KBiSTe (space group R3m) by PBEsol → Voigt–Reuss–Hill shear modulus 18.73 GPa, aggregate Young's modulus Y (VRH) 47.31 GPa, c11 64.03 GPa, c12 19.42 GPa, c13 21.00 GPa
BiFe2CaO6 (space group R3, rhombohedral) by CHGNet 0.3.0 (machine-learned potential) → Voigt–Reuss–Hill shear modulus 37.32 GPa, aggregate Young's modulus Y (VRH) 91.80 GPa, c11 154.5 GPa, c12 73.45 GPa, c13 26.82 GPa, c33 50.07 GPa
AlPd5Ag (space group P1, triclinic) by EAM (force field) → Voigt–Reuss–Hill shear modulus 40.99 GPa, aggregate Young's modulus Y (VRH) 113.1 GPa, largest normal-mode wavenumber at the simulation cell's Brillouin-zone center 273.3 cm-1, enthalpy of mixing ΔH_mix from the R-3 end members Ag6Al and Pd6Al 25.58 meV/atom, VRH Poisson's ratio 0.380, isotropic aggregate VP 4.515 km/s
Al2NiRu4Ge3 (space group Cm, monoclinic) by PET-OMat-S (machine-learned potential) → Voigt–Reuss–Hill shear modulus 69.70 GPa, aggregate Young's modulus Y (VRH) 186.6 GPa, largest normal-mode wavenumber at the simulation cell's Brillouin-zone center 322.8 cm-1, enthalpy of mixing ΔH_mix from the C2/m end members Ru4NiGe5 and Ru4NiAl5 -39.24 meV/atom, VRH Poisson's ratio 0.339, isotropic aggregate VP 5.627 km/s